Computed values

Within HSE06, trigonal GST147 (uniaxial strain ∥ [1-100]: +1.6%) is found to have a calculated smallest direct gap of 0.455 eV. Bi2ScSbS6 in #1 (uniaxial strain ∥ [001]: +2.4%) was studied in PBEsol, where its calculated smallest direct gap equals 1.524 eV. PtTeBr2 in #11 (at the lattice parameters of PtTeCl2) was studied in SCAN+rVV10, where its calculated smallest direct gap equals 1.457 eV. Al2AgLiSe4 in #82 was studied in HSEsol, where its calculated smallest direct gap equals 3.152 eV, its polycrystalline shear modulus in the Voigt-Reuss-Hill approximation equals 19.70 GPa, its modulus of elasticity (Hill average) equals 52.32 GPa, its stiffness matrix element C11 equals 69.40 GPa, its stiffness matrix element C12 equals 39.16 GPa and its stiffness matrix element C13 equals 43.82 GPa. Within evGW0@PBEsol, AgHS in #39 (under biaxial strain of +1.5% in the (100) plane) is found to have a calculated smallest direct gap of 3.948 eV. Within r2SCAN, HgCd6Te7 in #160 is found to have a calculated smallest direct gap of 0.682 eV. ZrHfN2O in #107 (uniaxial strain ∥ [110]: +1%) was studied in HSE06, where its calculated smallest direct gap equals 2.877 eV. Within SG4, fluorite-type strontium dichloride (uniaxial strain ∥ [110]: -0.8%) is found to have a calculated smallest direct gap of 5.501 eV. Experimentally, unstrained SrCl2 (Fm-3m) has a band gap of 7.5 eV. Within HSE06, CaSrF4 in #166 is found to have a calculated smallest direct gap of 9.216 eV. TlLiO2 in #156 was studied in PBEsol, where its calculated smallest direct gap equals 1.047 eV. In3AlO6 in P-6m2 (+1.6% uniaxial strain along [11-20], other dimensions held) was studied in GW (G0W0 from HSE06), where its calculated smallest direct gap equals 3.615 eV. Zn3HgSTe3 in #156 was studied in HSE12, where its calculated smallest direct gap equals 0.803 eV.